Simulation summary

Formula, Space group, Case, Method, Remark, Result
intermetallic Ir2PdZn4, I4/mmm, -, vdW-DF, -, density of states within about 0.4 eV of the Fermi level 0.237 states/eV per atom
CaGaI3 (calcium gallium iodide), C2/m, "(110) facet, 19.4 Å slab", HSE06, -, calculated band gap 3.8 eV
Zr2SnWS6Se2, Cm, -, rev-vdW-DF2, -, calculated band gap 0.0 eV
Sc8P3S4O, R-3m, "substitutional carbon on the phosphorus site, substitution level 1/6", r2SCAN, -, density of states within about 0.4 eV of the Fermi level 0.366 states/eV per atom
Ti3AgS6 (titanium silver sulfide), P-31c, "neutral native titanium interstitial, vs. pure elements, 40 atoms/cell", optB88-vdW, doubtful: it includes the strain energy of another functional's geometry, formation energy -1.5 eV
MgBe2Se3 (magnesium beryllium selenide), Cc, "(010) facet, 5.8 Å slab", HSE06, -, calculated smallest direct gap 3.407 eV
Hf2TiGe2 (hafnium titanium germanide), P4/mbm, -, LDA, -, density of states within about 0.4 eV of the Fermi level 0.796 states/eV per atom
intermetallic BaPdIn, C2/m, "(010) facet, 7.1 Å slab", HSE06, -, density of states within about 0.2 eV of the Fermi level 0.400 states/eV per atom